ordered Mg0.5Zn0.5O in #187 (-1% (10-10) biaxial strain) was studied in r2SCAN meta-GGA, where its volume equals 11 Å³ per atom.